Within PBEsol, a SrAu₂Sn₂(100) slab [P2₁/m, monoclinic] (d_slab = 9.5 Å) is found to have a specific surface energy of 0.7 J/m2.
The (110) surface of Ti2MnIn [P4/mmm] (6.4 Å film) was studied in r2SCAN+rVV10, where its specific surface energy equals 2.1 J/m2.
Within LDA, a MgNiIn(100) slab [Pnma, orthorhombic] (d_slab = 4.3 Å) (remark: doubtful: it includes the strain energy of another functional's geometry) is found to have a specific surface energy of 1.3 J/m2.
Within PET-OMat-S (machine-learned potential), the (001) surface of BaCuBSe3 [C2/m] (7.1 Å film) is found to have a specific surface energy of 0.1 J/m2.